Calculated properties

We ran DFT (PBE) on a (100) slab of B2Ta3 (#127) (d_slab = 9.3 Å) and found that its work function is 4.17 eV. We ran DFT (PBE) on the (100) surface of LaNi2B2C (I4/mmm) (5.7 Å film) and found that its work function is 3.75 eV. When a (11-20) slab of HfMoN2 (#187) (d_slab = 5.4 Å) is calculated with DFT (PBE), the work function is 3.43 eV. When a (11-20) slab of EuGe2-type barium silicide (d_slab = 8.2 Å) is calculated with r2SCAN meta-GGA, the work function is 2.99 eV. When the (100) surface of PdNiSi2 (Pmn21) (10.2 Å film) is calculated with DFT (PBE), the work function is 4.65 eV. We ran DFT (PBEsol) on a (11-20) slab of Al4CdPt (#166) (d_slab = 6.4 Å) and found that its work function is 4.47 eV. When a (100) slab of ordered W0.5Mo0.5N (#44) (d_slab = 8.5 Å) is calculated with DFT (PBEsol), the work function is 4.49 eV. We ran vdW-DF-cx on a 2D sheet of INTa (#156) (2 layers thick) (remark: doubtful) and found that its work function is 3.50 eV. When a (001) slab of ordered Hf0.5Ti0.5Si2 (#13) (d_slab = 6.1 Å) is calculated with DFT (PBE), the work function is 4.60 eV. We ran HSE06 hybrid DFT on a 2D sheet of GeSSnTe (#38) (3 layers thick) (remark: doubtful) and found that its work function is 4.56 eV. When a (001) slab of CoCu (#59) (d_slab = 20.1 Å) is calculated with DFT (PBEsol), the work function is 4.47 eV. When a (001) slab of moly disilicide (ca. 8 Å thick, outermost silicon exchanged for arsenic) is calculated with optB86b-vdW, the work function is 4.83 eV. We ran DFT-LDA on a (110) slab of Ge4ScV (#22) (d_slab = 4.3 Å) and found that its work function is 4.20 eV. When neutral Va_As (next to 1 As and 4 Br) in a sheet of As4Br3P3 (30-atom host supercell) is calculated with DFT (PBE) (remark: doubtful), the work function is 5.74 eV. We ran r²SCAN+rVV10 on a (110) slab of CHf3N3Ti (#99) (d_slab = 9.0 Å) and found that its work function is 2.50 eV. We ran revPBE on a (111) film of Co (about 10 Å thick, with Pt for the outermost Co) and found that its work function is 5.01 eV.